DFT results

transition-state theory on ωB97M-V//r²SCAN+rVV10 gives the reaction Ge2H6(g) + H* → GeH3* + GeH4(g) (exchange with a surface group; the molecule's Ge atom gives one of its own H atoms to the leaving group, and takes the surface's) at a surface Si atom on H-terminated Si(001)-(2×1) under +3.0% in-plane strain (2.51 nm² supercell) (remark: not checked against measurements) a log10 of the number of barrier crossings per second per free site from the gas at 1 Torr, 400 °C of -7.0, a log10 of the number of barrier crossings per second per free site from the gas at 1 Torr, 600 °C of -4.6, a log10 of the number of barrier crossings per second per free site from the gas at 1 Torr, 800 °C of -3.0, a log10 of the number of barrier crossings per second per free site from the gas at 1 Torr, 1000 °C of -1.9, a log10 k_ads→TS (k in s⁻¹) at 400 °C of 0.3 and a log10 k_ads→TS (k in s⁻¹) at 600 °C of 3.4.